SCAN run on barium fluorotitanate (BaTiF6) (#166) finished: calculated direct gap Eg,dir = 5.163 eV
PET-OMAD-S (machine-learned potential) run on L21 NbRu2Al, at 6 GPa (remark: without LO-TO splitting) finished: ω_max(Γ) = 319 1/cm